Simulation summary

## α-cristobalite SiO2(101) with 4.9 single Si-OH groups per nm², reaction O-H* + Hf(MeCp)2Me(OMe) → O-Hf(MeCp)2Me* + MeOH (first ligand exchange), lateral cell area of 1.63 nm²
r²SCAN+rVV10 results
length of the newly formed Hf-O bond in the product: 2.01 Å

## monoclinic HfO2(-111) with hydroxyl coverages of 2.3 OH/nm² (terminal) and 2.3 OH/nm² (bridging), reaction O-Hf(NEt2)3* + H2O → O-Hf(NEt2)2(OH)* + HNEt2 (co-reactant's ligand exchange; following O-H* + Hf(NEt2)4 → O-Hf(NEt2)3* + HNEt2; the grafted Hf is bonded to two O of the surface), lateral cell area of 1.31 nm²
r²SCAN+rVV10 results
length of the newly formed Hf-O bond in the product: 2.06 Å